Computed values

## V2CAs (P6_3/mmc, #194)
rVV10 results
longitudinal speed of sound: 7.19 km/s
transverse speed of sound: 4.08 km/s
Debye temperature: 583 K
expt.: Debye temperature 444 K (211 MAX phase, calorimetric)

## scheelite YLF
r²SCAN results
longitudinal speed of sound: 5.84 km/s
transverse speed of sound: 2.93 km/s
Debye temperature: 425 K

## fcc copper
optB88-vdW results
longitudinal speed of sound: 4.79 km/s
transverse speed of sound: 2.32 km/s
Debye temperature: 334 K
expt.: longitudinal speed of sound 4700 m/s, or 4.7 km/s (mean value), transverse speed of sound 2.26 km/s (293 K, isotropic solid), Debye temperature 315 K (fcc, mean value)

## type-I clathrate Ba4Au3Ge20
r²SCAN+rVV10 results
longitudinal speed of sound: 4.02 km/s
transverse speed of sound: 2.14 km/s
Debye temperature: 248 K
expt.: Debye temperature 235 K (type-I clathrate, diffraction, single-crystal XRD ADPs)